First-principles data

We ran HSE06 on the point defect Co_Ir in IrNiCu2Al4 (space group Cmm2, no. 35) (site fraction 1/4) and found that its average DOS within approximately ±0.4 eV of the Fermi level is 0.221 states/eV per atom. When the point defect V_W[0] (6-fold site) in Ta2WAlC2 (space group P3m1, no. 156) (cell size N_atoms = 48) is calculated with WC, the average DOS within approximately ±0.4 eV of the Fermi level is 0.281 states/eV per atom. When the point defect V_Ge[0] in Rh3Ge2 (space group P-3m1, no. 164) (Ge-rich environment, 30 atoms per supercell) is calculated with r2SCAN (remark: doubtful), the formation energy is 3.18 eV. When Hf2Ta3NbW2Si4 (space group Pm, no. 6) is calculated with r2SCAN, the mean atomic volume is 16.2 Å³/atom. When the point defect Ba_Ca in SrCaN4 (space group C2, no. 5) (with 11.1% barium) is calculated with r2SCAN, the length of lattice vector a is 6.514 Å, the length of lattice vector b is 4.067 Å, the c lattice constant is 6.707 Å, the average bond length at the dopant site (10 nearest neighbors) is 2.778 Å and the relative change in volume per atom is 2.310 %. When the point defect Ca_Ba in BaZn2 (space group Imma, no. 74) (site fraction 1/8) is calculated with r2SCAN, the average DOS within approximately ±0.4 eV of the Fermi level is 0.624 states/eV per atom. When Ca2Ni6GeC (space group R-3m, no. 166) is calculated with r2SCAN, the average DOS within approximately ±0.4 eV of the Fermi level is 0.483 states/eV per atom. When the (11-20) surface of Sc2PBi (space group R-3m) (3.8 Å film) is calculated with r2SCAN+SOC, the surface energy is 0.95 J/m². We ran r2SCAN on the point defect Ba_Cs in CsK2CoO2 (space group I4/mmm, no. 139) (site fraction 1/5) and found that its length of lattice vector a is 5.273 Å, its c lattice constant is 9.659 Å, its average bond length at the dopant site (2 nearest neighbors) is 2.992 Å and its relative change in volume per atom is -0.411 %. When the point defect As_Ge (5-fold site) in Y2CoNi4Ge3 (space group P-4m2, no. 115) (site fraction 1/9) is calculated with LDA, the average DOS within approximately ±0.4 eV of the Fermi level is 0.851 states/eV per atom, the near-EF spin polarization is -19.94 % and the maximum spin magnetic moment on a single atom is 1.405 μB. We ran r2SCAN on the point defect In_i[0] in Hf4InTe8 (space group R-3m, no. 166) (26 atoms per supercell, pure elements as reference) and found that its formation energy is 0.55 eV. We ran r2SCAN on a (010)-oriented Cu2SiSe3 surface (space group Cc, no. 9) (17.4 Å thick) and found that its conduction band minimum below the vacuum level is 4.66 eV. We ran PBEsol on the point defect Nb_W (next to 3 Mo, 4 Ta and 7 W) in Ta2W4Mo (space group R-3m, no. 166) (site fraction 1/16) and found that its average DOS within approximately ±0.4 eV of the Fermi level is 0.443 states/eV per atom. When CaRh2GaSi (space group I4mm) is calculated with r2SCAN, the average DOS within approximately ±0.2 eV of the Fermi level is 0.392 states/eV per atom. When AgCuIn2Te4 (space group I-42m, no. 121) is calculated with PET-OMat-S (machine-learned potential), the frequency of the lowest Γ-point optical mode (negative values denote imaginary frequencies) is 36.31 cm-1. We ran MS-PBEl on the point defect Mn_Hg in mercury telluride (space group F-43m, no. 216) (site fraction 1/16) and found that its net magnetic moment of the simulation cell (spin only) is 4.926 μB and its maximum spin magnetic moment on a single atom is 4.337 μB. We ran vdW-DF3-opt1 on MgScCu2Ga2 (space group P-3m1, no. 164) and found that its average DOS within approximately ±0.2 eV of the Fermi level is 0.447 states/eV per atom. When Rb2AgVSe4 (space group Fddd) is calculated with HISS, the computed energy gap is 2.22 eV. We ran SOGGA on a (100) film of ScFeSi (about 10 Å thick (on the ordered crystal's own axes), with Ni for the outermost Fe) and found that its work function Φ is 4.12 eV. When PtAg4 (space group I4/m, no. 87) is calculated with PET-OMat-S (machine-learned potential), the ΔEf is -0.01 eV per atom. We ran r2SCAN on a (11-20)-oriented TiCo2P2 surface (space group P-3m1, no. 164) (3.6 Å thick) and found that its nearest-neighbor distance averaged over all atoms is 2.280 Å, its vertical distance between the film's topmost and bottommost nuclei is 2.269 Å and its min. internuclear distance is 2.241 Å. We ran rVV10 on the point defect As_S in ZrSn2S6 (space group P-31m, no. 162) (site fraction 1/18) and found that its computed energy of the lowest unoccupied state relative to the highest occupied state is 0.000 eV. We ran PET-OMat-S (machine-learned potential) on the point defect V_Zn[0] (site 1 of 3) in Sr2CaZn9 (space group C2/m, no. 12) (36 atoms per supercell, pure elements as reference) and found that its formation energy is 0.71 eV. When a neutral Ir vacancy in Ir2AuTe4 (space group Fd-3m) (56-atom cell, from the pure elements) is calculated with PET-OMAD-S (machine-learned potential), the formation energy is 1.51 eV. When Mn4FePtNi4 (space group P4mm, no. 99) is calculated with PBEsol (remark: without LO-TO splitting), the top zone-centre optical mode is 291 cm-1. When a thin (110)-oriented layer of zirconium dioxide (about 7 Å thick, with selenium in place of the outermost oxygen) is calculated with HSE06, the conduction band minimum below the vacuum level is 4.54 eV. When NaIrS2 (space group P-3m1, no. 164) is calculated with vdW-DF3-opt2, the mean atomic volume is 18.0 Å³/atom. When the (11-20) surface of Ti2In2N (space group R-3m) (10.9 Å film) is calculated with r2SCAN+SOC, the work function Φ is 3.77 eV. When the point defect Br_O (site 1 of 3) in magnesium orthovanadate (space group Cmce, no. 64) (site fraction 1/16) is calculated with PBEsol, the net magnetic moment of the simulation cell (spin only) is 1 μB and the maximum spin magnetic moment on a single atom is 0.676 μB. When Cd3Hg2S2Te3 (space group Cm, no. 8) is calculated with r2SCAN, the length of lattice vector a is 23.23 Å, the length of lattice vector b is 4.466 Å, the c lattice constant is 6.237 Å, the D_calc is 6.313 g/cm³, the nearest-neighbor distance averaged over all atoms is 2.673 Å and the interaxial angle β in the conventional cell is 105.5 degrees. When V5InBC (space group Imm2) is calculated with HSE06, the computed energy gap is 0.00 eV. When IrRhZnAl (space group P-43m, no. 215) is calculated with PBEsol, the mean atomic volume is 13.2 Å³/atom.